## MoWNbTa (space group F-43m, cubic)
r2SCAN results
lattice constant a: 6.450 Å

## BaMgGa3 (space group I-4m2)
PBEsol results
lattice constant a: 4.503 Å
cell parameter along the c axis: 11.35 Å
density: 5.352 g cm⁻³
⟨d_NN⟩: 2.812 Å
shortest interatomic distance: 2.581 Å

## Pb3S2Te (space group C2/c, monoclinic), Ag on the Pb site (Ag_Pb) (site 1 of 2), substitution level 1/18
r2SCAN results
lattice constant a: 7.568 Å
cell parameter along the b axis: 13.03 Å
cell parameter along the c axis: 7.548 Å
mean distance between the dopant and its 6 nearest neighbours: 3.099 Å
change in average atomic volume: -1.188 %

## InZn2Sc3 (space group P4/mmm, tetragonal)
r2SCAN results
lattice constant a: 3.338 Å
cell parameter along the c axis: 10.62 Å

## Ge5Si (space group P-6m2, hexagonal)
r2SCAN results
lattice constant a: 3.965 Å
cell parameter along the c axis: 19.64 Å

## Ga2HgSe2 (space group C2/m, monoclinic)
PBEsol results
lattice constant a: 6.467 Å
cell parameter along the b axis: 3.735 Å
cell parameter along the c axis: 11.11 Å
density: 6.284 g cm⁻³
⟨d_NN⟩: 2.700 Å
angle between the a and c axes of the conventional cell: 101.3 °

## Al2LaBaGe2 (space group P-3m1, trigonal)
r2SCAN results
lattice constant a: 4.290 Å
cell parameter along the c axis: 9.766 Å

## Al4Ca5 (space group C2/m, monoclinic), Sn on the Al site (Sn_Al) (next to 1 Al), substitution level 1/16
r2SCAN results
lattice constant a: 11.10 Å
cell parameter along the b axis: 4.832 Å
cell parameter along the c axis: 10.84 Å
average nearest-neighbor distance at the doped site: 2.734 Å
change in average atomic volume: 0.289 %